La2Pd4SnSb3 in P-4m2 by r2SCAN → unscreened free-carrier plasma energy ħω_p 3.86 eV, minimum unscreened plasma energy over polarizations 2.94 eV, lowest bulk plasmon energy 12.30 eV, solar absorptivity of the opaque material 46 %, T_vis of a 10 nm film 32 %, hyperbolic bandwidth 0.00 eV
NpGeI6 in C2/m by r2SCAN+rVV10 → CB effective mass mn* within the layers 2.4 m_0, me* (DOS) 4.2 m_0, CB effective density of states at 300 K 2.1e+20 cm^-3, energy offset of the next same-spin conduction band 0.10 eV, hole eff. mass 0.86 m_0, in-plane hole effective mass 0.64 m_0